First-principles data

Calculations on a substitutional vanadium impurity at the Ti site in TiNbCo6 in #225 (1 in every 4 substituted) with DFT (PBEsol) yield a density of states within about 0.4 eV of the Fermi level of 1.197 states/eV per atom.
Calculations on Sc8As3PSe4 in R-3m with r2SCAN+D3(BJ) yield a density of states within about 0.4 eV of the Fermi level of 0.407 states/eV per atom.
Calculations on Ba3Nb2O7 in #139 with r2SCAN+rVV10 yield a density of states within about 0.4 eV of the Fermi level of 0.248 states/eV per atom.
With DFT (PBEsol), we obtain for Au(Cu) in MgAgCu in #129 (1 in every 8 substituted) a density of states within about 0.4 eV of the Fermi level of 0.308 states/eV per atom.
Calculations on a neutral Al-on-Ni antisite in Hf2NiAl3 in P63/mmc (36-atom cell) with HSEsol yield a density of states within about 0.4 eV of the Fermi level of 0.568 states/eV per atom.
With optB88-vdW, we obtain for YMnCrSi2 in #119 a density of states within about 0.4 eV of the Fermi level of 0.805 states/eV per atom, a spin polarisation near the Fermi level of -2.54 % and a largest spin moment on one atom of 2.733 μB.
Calculations on Pd2PtSn4 in #12 with SG4 yield a density of states within about 0.4 eV of the Fermi level of 0.353 states/eV per atom.
With AM05, we obtain for Se(O) in cubic rhenium trioxide (1 in every 24 substituted) a density of states within about 0.4 eV of the Fermi level of 0.278 states/eV per atom.